Task: estimate the DFT (r2SCAN) result for YCmS3 (space group Cmcm).
Answer: calculated energy gap including spin-orbit interaction 1.17 eV

Task: estimate the DFT (r2SCAN) result for BaCa2YPt (space group P4/mmm).
Answer: calculated energy gap including spin-orbit interaction 0.00 eV

Q: What does DFT (r2SCAN) give for Pd12PtAu3 (space group P4/mmm)?
A: The calculated energy gap including spin-orbit interaction is 0.00 eV.

Q: What does DFT (r2SCAN) give for La4PtIn12 (space group Im-3m)?
A: The calculated energy gap including spin-orbit interaction is 0.00 eV.